DFT results

Q: What does transition-state theory on optB88-vdW//r2SCAN+rVV10 give for the reaction O-H* + HfCp(OMe)3 → O-Hf(C5H5)(OMe)2* + MeOH (HfCp(OMe)3 = (cyclopentadienyl)trimethoxohafnium) at a full inhibitor layer of bis(dimethylamino)dimethylsilane (bound by SiMe2(NMe2)2 + H* → SiC4H12N* + C2H7N; 1.7 per nm²) on amorphous HfO2 with 6.7 OH per nm² (1.19 nm² cell, gas at 10 Pa) (remark: not checked against measurements; from a constrained structure, not a true saddle; includes a rearrangement of the surface; one patch of a glass that a learned potential made; the top may be a constrained point on the way into the layer; with estimated vibrations)?
A: The log10 of the net rate per site in s⁻¹ at 150 °C, for this reaction in the absence of competing ones is -5.0, the log10 of the net rate per site in s⁻¹ at 250 °C, for this reaction in the absence of competing ones is -5.3 and the log10 of the net rate per site in s⁻¹ at 350 °C, for this reaction in the absence of competing ones is -5.4.

Q: What does rev-vdW-DF2//r2SCAN+rVV10 give for the reaction MoO2Cl2 → MoO2Cl2* (between the inhibitors) at a full inhibitor layer of 2,2,6,6-tetramethyl-3,5-heptanedione (enol) (bound by Hthd → C11H19O2* + ½ H2; 1.7 per nm²) on bare TiN(100) slab (1.78 nm² cell) (remark: not checked against measurements; its electronic state is in doubt; the top may be a constrained point on the way into the layer)?
A: The saddle-point energy relative to the isolated reactants is -0.79 eV.